First-principles data

| Formula | Symmetry | System | Theory | Remark | Result |
|---|---|---|---|---|---|
| NbSrO3 | Pnma, no. 62 | point defect Cl_i | DFT-r2SCAN | - | excess volume of the cell with one added Cl atom over the pristine cell 15.8 Å³; change in total magnetic moment of the cell on adding one Cl atom 0.03 Bohr magnetons |
| Zr3Sc5N8 | R-3m, no. 166 | point defect Cl_i | DFT-r2SCAN | with one N atom pushed out of its site | excess volume of the cell with one added Cl atom over the pristine cell 24.5 Å³ |